[r2SCAN] amorphous In-Ga-Zn-O (In:Ga:Zn = 2:1:1), Zn atom (bonded to 4 O; 3.19 Å from the defect) at an O vacancy (charge +2; the missing O was bonded to 1 In and 2 Ga; nearest metals In at 2.1 Å, Ga at 2.6 Å, Ga at 2.7 Å, Zn at 3.2 Å and In at 3.3 Å) (remark: such values missed their lab check; a learned potential made the glass): ⁶⁷Zn quadrupole coupling constant (C_Q) = 28.5 MHz, asymmetry parameter η of the electric field gradient tensor = 0.83
[r2SCAN] amorphous In-Ga-Zn-O (In:Ga:Zn = 1:1:4), Zn atom (bonded to 4 O; 3.88 Å from the defect) at an O vacancy (charge +2; the missing O was bonded to 2 In and 2 Zn; nearest metals Zn at 2.4 Å, In at 2.4 Å, In at 2.4 Å, Zn at 2.9 Å and Zn at 3.4 Å) (remark: such values missed their lab check; a learned potential made the glass; the sign means little, as η is near 1): ⁶⁷Zn quadrupole coupling constant (C_Q) = -16.9 MHz, asymmetry parameter η of the electric field gradient tensor = 0.98
[HSE06 on r2SCAN geometries] amorphous InZnO_x (In/Zn = 1/3), Zn atom (bonded to 4 O; 3.73 Å from the defect) at an O vacancy holding one H (charge +1; as H on metal; the missing O was bonded to 2 In and 1 Zn; nearest metals Zn at 1.8 Å, In at 2.1 Å, Zn at 2.7 Å, In at 2.7 Å and Zn at 2.9 Å) (remark: such values missed their lab check; a learned potential made the glass; includes a lasting rearrangement of the glass): ⁶⁷Zn quadrupole coupling constant (C_Q) = 20.1 MHz
[r2SCAN] a-InGaZnO₄ (low density, 5.53 g/cc), Zn atom (bonded to 4 O; 3.51 Å from the defect) at interstitial H (charge -1; as H on metal; nearest metals In at 1.9 Å, In at 2.0 Å, Zn at 2.2 Å, Ga at 3.2 Å and Zn at 3.3 Å) (remark: such values missed their lab check; a learned potential made the glass; usually not the lowest form at this charge): ⁶⁷Zn quadrupole coupling constant (C_Q) = 14.1 MHz, asymmetry parameter η of the electric field gradient tensor = 0.70
[HSE06 on r2SCAN geometries] amorphous InZnO_x (In/Zn = 1/2), Zn atom (bonded to 4 O at 1.95 to 2.00 Å) (the lower in coupling of 2 such), sample 1, generated by quenching, no defect introduced (remark: such values missed their lab check; a learned potential made the glass): ⁶⁷Zn quadrupole coupling constant (C_Q) = -13.9 MHz
[HSE06 on r2SCAN geometries] amorphous In-Ga-Zn-O (In:Ga:Zn = 1:3:6), Zn atom (bonded to 4 O at 1.89 to 2.04 Å), sample 2, generated by quenching, no defect introduced (remark: such values missed their lab check; a learned potential made the glass): ⁶⁷Zn quadrupole coupling constant (C_Q) = 18.6 MHz
[r2SCAN] amorphous In-Ga-Zn-O (In:Ga:Zn = 1:3:2), Zn atom (bonded to 4 O; 3.35 Å from the defect) at an O vacancy (charge +2; the missing O was bonded to 3 Ga; nearest metals Ga at 1.7 Å, Ga at 1.9 Å, Zn at 3.1 Å, Zn at 3.3 Å and Ga at 3.4 Å) (remark: such values missed their lab check; a learned potential made the glass; includes a lasting rearrangement of the glass): ⁶⁷Zn quadrupole coupling constant (C_Q) = 21.3 MHz, asymmetry parameter η of the electric field gradient tensor = 0.49
[r2SCAN] amorphous GaZnO_x (Ga/Zn = 5/1), Zn atom (bonded to 4 O; to 5 O without the defect; 2.21 Å from the defect) at an O vacancy (charge 0; the missing O was bonded to 2 Ga and 2 Zn; nearest metals Zn at 1.6 Å, Ga at 1.6 Å, Zn at 2.2 Å, Ga at 2.3 Å and Ga at 3.2 Å) (remark: such values missed their lab check; a learned potential made the glass): ⁶⁷Zn quadrupole coupling constant (C_Q) = 13.9 MHz, asymmetry parameter η of the electric field gradient tensor = 0.66
[r2SCAN] amorphous In-Ga-Zn-O (In:Ga:Zn = 5:1:6), Zn atom (bonded to 4 O; 2.91 Å from the defect) at interstitial H (charge -1; as a hydroxyl; nearest metals Zn at 2.3 Å, In at 2.6 Å, In at 2.8 Å, Zn at 2.9 Å and In at 2.9 Å) (remark: such values missed their lab check; a learned potential made the glass; it may ionize in a larger cell; metals trap two of the electrons, and in HSE06 such forms are almost never as stable as charge +1): ⁶⁷Zn quadrupole coupling constant (C_Q) = 18.0 MHz, asymmetry parameter η of the electric field gradient tensor = 0.41
[HSE06 on r2SCAN geometries] amorphous GaZnO_x (Ga/Zn = 2/1), Zn atom (bonded to 4 O; 3.98 Å from the defect) at an O vacancy holding one H (charge -1; as H on metal; the missing O was bonded to 2 Ga and 1 Zn; nearest metals Ga at 1.4 Å, Zn at 1.5 Å, Ga at 2.1 Å, Zn at 3.1 Å and Ga at 3.3 Å) (remark: such values missed their lab check; a learned potential made the glass; metals trap two of the electrons, and in HSE06 such forms are almost never as stable as charge +1): ⁶⁷Zn quadrupole coupling constant (C_Q) = -20.9 MHz
[r2SCAN] amorphous In-Ga-Zn-O (In:Ga:Zn = 3:1:2), Zn atom (bonded to 4 O; 2.67 Å from the defect) at interstitial H (charge -1; as H on metal; nearest metals Zn at 1.6 Å, In at 2.1 Å, Zn at 2.6 Å, Zn at 2.7 Å and Zn at 3.1 Å) (remark: such values missed their lab check; a learned potential made the glass; usually not the lowest form at this charge): ⁶⁷Zn quadrupole coupling constant (C_Q) = 33.8 MHz, asymmetry parameter η of the electric field gradient tensor = 0.06
[r2SCAN] amorphous In-Ga-Zn oxide (In:Ga:Zn = 1:1:2), Zn atom (neighbours O at 2.01, 2.03 and 2.07 Å; H at 1.65 Å; nearest metal Zn at 2.63 Å; 1.65 Å from the defect) at an O vacancy holding one H (charge -1; as H on metal; the missing O was bonded to 1 In and 2 Zn; nearest metals Zn at 1.9 Å, Zn at 2.3 Å, Zn at 2.9 Å, In at 2.9 Å and Zn at 3.3 Å) (remark: such values missed their lab check; a learned potential made the glass; it may ionize in a larger cell; metals trap two of the electrons, and in HSE06 such forms are almost never as stable as charge +1; includes a lasting rearrangement of the glass): ⁶⁷Zn quadrupole coupling constant (C_Q) = 37.3 MHz, asymmetry parameter η of the electric field gradient tensor = 0.46
[r2SCAN] amorphous In-Zn oxide (In:Zn = 1:1), Zn atom (bonded to 5 O at 1.95 to 2.20 Å), defect-free, quenched sample 2 (remark: such values missed their lab check; a learned potential made the glass): ⁶⁷Zn quadrupole coupling constant (C_Q) = 12.0 MHz, asymmetry parameter η of the electric field gradient tensor = 0.88
[HSE06 on r2SCAN geometries] amorphous In-Ga-Zn oxide (In:Ga:Zn = 2:1:3), Zn atom (bonded to 4 O; 3.65 Å from the defect) at an O vacancy holding one H (charge +1; as H on metal; the missing O was bonded to 2 In, 1 Ga and 1 Zn; nearest metals In at 2.1 Å, In at 2.3 Å, Ga at 2.3 Å, Zn at 3.0 Å and Zn at 3.4 Å) (remark: such values missed their lab check; a learned potential made the glass): ⁶⁷Zn quadrupole coupling constant (C_Q) = -33.9 MHz
[HSE06 on r2SCAN geometries] amorphous In-Ga-Zn-O (In:Ga:Zn = 2:1:2), Zn atom (bonded to 4 O; 3.22 Å from the defect) at interstitial H (charge -1; as H on metal; nearest metals In at 1.8 Å, Zn at 1.8 Å, In at 3.0 Å, Zn at 3.1 Å and Zn at 3.2 Å) (remark: such values missed their lab check; a learned potential made the glass; usually not the lowest form at this charge; the sign means little, as η is near 1): ⁶⁷Zn quadrupole coupling constant (C_Q) = 22.0 MHz
[r2SCAN] amorphous InZnO_x (In/Zn = 1/5), Zn atom (bonded to 4 O at 1.91 to 2.12 Å), sample 2, generated by quenching, no defect introduced (remark: such values missed their lab check; a learned potential made the glass): ⁶⁷Zn quadrupole coupling constant (C_Q) = 26.1 MHz, asymmetry parameter η of the electric field gradient tensor = 0.78
[LAK on r2SCAN geometries] amorphous InZnO_x (In/Zn = 5/1), Zn atom (bonded to 4 O at 1.93 to 2.10 Å), sample 2, generated by quenching, no defect introduced (remark: such values missed their lab check; a learned potential made the glass; the sign means little, as η is near 1): ⁶⁷Zn quadrupole coupling constant (C_Q) = 10.2 MHz
[HSE06 on r2SCAN geometries] amorphous In-Ga-Zn-O (In:Ga:Zn = 4:2:3), Zn atom (bonded to 5 O at 1.95 to 2.45 Å), sample 3, generated by quenching, no defect introduced (remark: such values missed their lab check; a learned potential made the glass): ⁶⁷Zn quadrupole coupling constant (C_Q) = 16.8 MHz
[r2SCAN] amorphous GaZnO_x (Ga/Zn = 1/2), Zn atom (bonded to 4 O; 3.46 Å from the defect) at an O vacancy (charge 0; the missing O was bonded to 1 Ga and 3 Zn; nearest metals Zn at 1.5 Å, Ga at 1.7 Å, Zn at 2.0 Å, Zn at 3.1 Å and Zn at 3.2 Å) (remark: such values missed their lab check; a learned potential made the glass): ⁶⁷Zn quadrupole coupling constant (C_Q) = 17.6 MHz, asymmetry parameter η of the electric field gradient tensor = 0.54